monoclinic AlB4GaMn4 (No. 12) by DFT-r2SCAN → net magnetic moment μ 0.91 Bohr magnetons per atom
orthorhombic CoMnSc (No. 38) by optB88-vdW (remark: doubtful) → net magnetic moment μ 0.24 Bohr magnetons per atom
bcc Fe by DFT-r2SCAN → net magnetic moment μ 2.70 Bohr magnetons per atom [experiment: saturation moment per atom = 2.221 μB (0 K)]
orthorhombic BCoNi (No. 46) by DFT-PBE → net magnetic moment μ 0.18 Bohr magnetons per atom